{"compound": "WV3S2Se6", "space_group": "P3m1, trigonal", "system": "in the WMo3S2Se6 lattice", "method": "PBEsol+DMFT", "largest lasting moment of a d shell in the paramagnet [μB]": 0.566, "largest instantaneous moment of a d shell [μB]": 1.863, "mass enhancement of the quasiparticles": 1.561}
{"compound": "Nb2SiC", "space_group": "P63/mmc, hexagonal", "system": "+1% (0001) biaxial strain", "method": "PBEsol+DMFT", "largest lasting moment of a d shell in the paramagnet [μB]": 0.059, "largest instantaneous moment of a d shell [μB]": 1.687, "mass enhancement of the quasiparticles": 1.060}
{"compound": "Mn3Pb3Se5Te", "space_group": "P3m1, trigonal", "method": "PBEsol+DMFT", "largest lasting moment of a d shell in the paramagnet [μB]": 4.830, "largest instantaneous moment of a d shell [μB]": 4.848}
{"compound": "trimanganese silicide", "space_group": "Pm-3n, cubic", "method": "PBEsol+DMFT", "largest lasting moment of a d shell in the paramagnet [μB]": 0.805, "largest instantaneous moment of a d shell [μB]": 2.102, "mass enhancement of the quasiparticles": 1.930}
{"compound": "MnCoGe", "space_group": "I4mm, tetragonal", "method": "PBEsol+DMFT", "largest lasting moment of a d shell in the paramagnet [μB]": 2.427, "largest instantaneous moment of a d shell [μB]": 2.905}
{"compound": "nickel gallium sulfide", "space_group": "C2/m, monoclinic", "system": "-1.5% (001) biaxial strain", "method": "PBEsol+DMFT", "largest lasting moment of a d shell in the paramagnet [μB]": 1.159, "largest instantaneous moment of a d shell [μB]": 1.376}
{"compound": "Fe2Pb", "space_group": "P-3m1, trigonal", "method": "PBEsol+DMFT", "largest lasting moment of a d shell in the paramagnet [μB]": 2.500, "largest instantaneous moment of a d shell [μB]": 2.694, "mass enhancement of the quasiparticles": 3.744}
{"compound": "Hf2FeSi", "space_group": "I-4m2, tetragonal", "method": "PBEsol+DMFT", "largest lasting moment of a d shell in the paramagnet [μB]": 0.338, "largest instantaneous moment of a d shell [μB]": 1.781, "mass enhancement of the quasiparticles": 1.258}